Computed values

Cd$_2$Zn$_2$TeSe$_3$ (space group C2, monoclinic) by r2SCAN+rVV10 -> volume 26.6 Å³/atom
Pr2Rh2Cu (space group Cmce), (112) surface by r2SCAN meta-GGA -> surface energy 1.28 J/m2
Rb$_2$K$_{12}$Se$_7$ (space group P-6, hexagonal) by HSE06 hybrid DFT -> computed least direct gap 2.66 eV, computed band gap with spin-orbit coupling 2.59 eV
RbV$_3$O$_8$ (space group P2$_1$/m, monoclinic), temperature: 300 by HSE06 hybrid DFT -> lattice thermal conductivity in its best direction at 300 K by the Boltzmann equation in HSE06 1.64 W/(m K), mean lattice thermal conductivity with one isotope of each element at 300 K by the Boltzmann equation in HSE06 1.19 W/(m K), share of the heat-carrying phonons' scattering that is by four-phonon collisions at 300 K by the Boltzmann equation in HSE06 11.0 %, free path beyond which half of the heat is carried at 300 K by the Boltzmann equation in HSE06 2.0 nm, lattice thermal conductivity along a at 300 K by the Boltzmann equation in HSE06 1.62 W/(m K), lattice thermal conductivity along b at 300 K by the Boltzmann equation in HSE06 1.44 W/(m K)
Ca$_2$PdGa$_3$ (space group Cm, monoclinic) by r2SCAN meta-GGA -> volume 20.7 Å³/atom
magnesium tetraphosphide (space group P2$_1$/c, monoclinic) by TASK -> computed excess of the least direct gap over the band gap in TASK 0.12 eV
CaCoC (space group P2$_1$/c, monoclinic) by r2SCAN meta-GGA -> density 4.29 g/cm³, energy above competing phases 34 meV/atom, cohesive energy 4.93 eV/atom, states at Fermi level 0.14 per eV per atom
Ga2SiTe (space group Pna21) by HSE06 hybrid DFT -> computed least direct gap 1.18 eV, computed band gap with spin-orbit coupling 1.05 eV, density 4.72 g/cm³, energy above competing phases 38 meV/atom
CdSnI$_4$ (space group P2/m, monoclinic) by HSE06+D3 -> volume 36.5 Å³/atom
Cu8Ga (space group I4/mmm), (301) surface by r2SCAN meta-GGA -> work function 4.87 eV
Ti$_6$TlBi (space group Pm-3, cubic) by r2SCAN meta-GGA -> bulk modulus 108 GPa
Y2Rh3Ga9 (space group Cmcm) by r2SCAN meta-GGA -> bulk modulus 128 GPa
Pb2Ti3O8 (space group C2/m) by HSE06 hybrid DFT -> computed band gap 2.92 eV
Ta$_2$Cr$_2$C$_3$ (space group R-3m, rhombohedral) by DFT (PBEsol) -> net magnetic moment 0.00 μB/atom
RbK2Ag3P2 (space group #166) by r2SCAN+rVV10 -> formation energy -0.40 eV/atom
Sc$_2$GaAs (space group Cmcm, orthorhombic) by r2SCAN meta-GGA -> spin polarisation of the current, negative for the minority spin 0.00 %, lowest plasma frequency of any direction 1.50 eV, highest plasma frequency of any direction 3.45 eV, resistivity times mean free path 25.6 10⁻¹⁶ Ω m², resistivity times mean free path, along the best axis 17.9 10⁻¹⁶ Ω m², resistivity times mean free path, along the worst axis 86.6 10⁻¹⁶ Ω m²
Sc$_3$Sn (space group P6$_3$/mmc, hexagonal) by r2SCAN meta-GGA -> largest atomic moment 0.57 μB, magnetisation 0.30 T, size of the spin polarisation at Fermi level 21 %, lead of parallel spins over the best other order 24 meV per magnetic atom
aluminum nitride by an optimally tuned hybrid -> computed band gap 6.51 eV; vs measured: band gap 5.9 eV (hexagonal, 293 K)
Li2HgSnTe4 (space group #121) by r2SCAN meta-GGA -> lattice thermal conductivity in its best direction at 300 K by the Boltzmann equation in r2SCAN 1.87 W/(m K)
MnCoAl$_2$ (space group P4/mmm, tetragonal) by r2SCAN meta-GGA -> net magnetic moment 0.64 μB/atom
Sc$_2$InS (space group P6$_3$/mmc, hexagonal) by r2SCAN meta-GGA -> net magnetic moment 0.00 μB/atom
Rb$_2$Ta$_4$O$_{11}$ (space group R-3c, rhombohedral) by r2SCANh -> static dielectric constant 45.4
YAlS$_3$ (space group Ama2, orthorhombic) by r2SCAN meta-GGA -> net magnetic moment 0.00 μB/atom
KNdO$_2$ (space group R-3m, rhombohedral) by r2SCANh -> electronic permittivity 3.37, lowest optical vibration at Γ 96 cm⁻¹, highest vibration at Γ, with the longitudinal shift 509 cm⁻¹
Zn2SnSe4 (space group I-42m), wavelength: 10600 by crystal optics for second-harmonic generation (r2SCAN's bands, shifted to HSE06's gap) -> walk-off of the best phase-matched direction at 10600 nm 1.2 degrees, birefringence at 10600 nm 0.055, shortest phase-matched harmonic 1041 nm
Li$_2$PdO$_3$ (space group C2/m, monoclinic), temperature: 300, grain: 20, mass of: Li, mass: 1.0 by Boltzmann equation in r2SCAN, with Li's mass set to 1 -> mean lattice thermal conductivity at 300 K by the Boltzmann equation in r2SCAN, with one element's mass changed 16.42 W/(m K), lattice thermal conductivity in its best direction at 300 K by the Boltzmann equation in r2SCAN, with one element's mass changed 21.10 W/(m K), lattice thermal conductivity in its worst direction at 300 K by the Boltzmann equation in r2SCAN, with one element's mass changed 9.25 W/(m K), ratio of the best direction's lattice thermal conductivity to the worst's at 300 K by the Boltzmann equation in r2SCAN, with one element's mass changed 2.28, mean lattice thermal conductivity with one isotope of each element at 300 K by the Boltzmann equation in r2SCAN, with one element's mass changed 16.84 W/(m K), mean width of the phonons, as a share of their frequency, at 300 K by the Boltzmann equation in r2SCAN, with one element's mass changed 2.60 %
spinel magnesium thiochromite by HSE06 hybrid DFT -> free path beyond which half of the heat is carried at 300 K by the Boltzmann equation in HSE06 138.8 nm, share of the heat-carrying phonons' scattering that is by four-phonon collisions at 300 K by the Boltzmann equation in HSE06 4.4 %
ZnIn$_2$SeS$_3$ (space group P2/m, monoclinic) by HSE06, with r2SCAN's spin-orbit correction -> computed band gap in the photodiode 2.38 eV
Sb$_2$TeI (space group R-3m, rhombohedral) by r2SCAN+rVV10 -> density 5.76 g/cm³, energy above competing phases 25 meV/atom, cohesive energy 2.56 eV/atom
KMgP (space group P4/nmm, tetragonal) by Boltzmann equation in the hybrid HSE06 -> share of the lattice thermal conductivity that is tunnelling between modes at 300 K by the Boltzmann equation in HSE06 1.95 %, ratio of the best direction's lattice thermal conductivity to the worst's at 300 K by the Boltzmann equation in HSE06 2.74, lattice thermal conductivity in its worst direction at 300 K by the Boltzmann equation in HSE06 2.05 W/(m K), mean width of the phonons, as a share of their frequency, at 300 K by the Boltzmann equation in HSE06 1.42 %, mean lattice thermal conductivity in HSE06 at 300 K 4.42 W/(m K)
CuGa$_2$AsSe$_2$ (space group I-4m2, tetragonal), temperature: 300, mass of: Cu, mass: 107.9 by Boltzmann equation in r2SCAN+rVV10, with Cu's mass set to 107.9 -> mean lattice thermal conductivity at 300 K by the Boltzmann equation in r2SCAN, with one element's mass changed 7.39 W/(m K), lattice thermal conductivity in its best direction at 300 K by the Boltzmann equation in r2SCAN, with one element's mass changed 8.67 W/(m K), lattice thermal conductivity in its worst direction at 300 K by the Boltzmann equation in r2SCAN, with one element's mass changed 4.84 W/(m K), ratio of the best direction's lattice thermal conductivity to the worst's at 300 K by the Boltzmann equation in r2SCAN, with one element's mass changed 1.79, mean lattice thermal conductivity with one isotope of each element at 300 K by the Boltzmann equation in r2SCAN, with one element's mass changed 7.49 W/(m K), mean width of the phonons, as a share of their frequency, at 300 K by the Boltzmann equation in r2SCAN, with one element's mass changed 1.80 %
BiScS$_3$ (space group Pnma, orthorhombic), temperature: 600, bands: hse06, carriers: holes, doping: 19 by perturbation theory (r2SCAN) -> electronic permittivity, as AMSET was given it 8.4